{"compound": "BaAg2Sn3", "space_group": "P6/mmm", "method": "r2SCAN+SOC", "DOS near E_F (about ±0.4 eV) [states/eV per atom]": 0.371}
{"compound": "Ba4SnP", "space_group": "P4/mmm", "system": "(101) surface, 4.6 Å film", "method": "r2SCAN+SOC", "DOS near E_F (about ±0.2 eV) [states/eV per atom]": 1.038}